- orthorhombic IrNd3 (space group #62): r2SCAN plasma frequency 1.94 eV, rms Fermi velocity 2.08 ×10⁵ m/s, resistivity times mean free path 29.4 ×10⁻¹⁶ Ω m², lowest plasma frequency 1.85 eV, highest plasma frequency 2.00 eV, resistivity times mean free path along best axis 28.2 ×10⁻¹⁶ Ω m²
- TaNbRuRh (space group I-4m2): r2SCAN plasma frequency 6.80 eV, rms Fermi velocity 5.25 ×10⁵ m/s, resistivity times mean free path 6.07 ×10⁻¹⁶ Ω m², lowest plasma frequency 6.18 eV, highest plasma frequency 7.10 eV, resistivity times mean free path along best axis 5.75 ×10⁻¹⁶ Ω m²
- tetragonal Ga4CuBa2Ge3 (space group #115): r2SCAN plasma frequency 3.41 eV, rms Fermi velocity 5.34 ×10⁵ m/s, resistivity times mean free path 27.9 ×10⁻¹⁶ Ω m², lowest plasma frequency 1.32 eV, highest plasma frequency 4.07 eV, resistivity times mean free path along best axis 20.6 ×10⁻¹⁶ Ω m²
- Ti2CoPt2CuZn2 (space group P-4m2): r2SCAN plasma frequency 3.58 eV, rms Fermi velocity 3.77 ×10⁵ m/s, resistivity times mean free path 15.0 ×10⁻¹⁶ Ω m², lowest plasma frequency 3.57 eV, highest plasma frequency 3.59 eV, resistivity times mean free path along best axis 14.8 ×10⁻¹⁶ Ω m²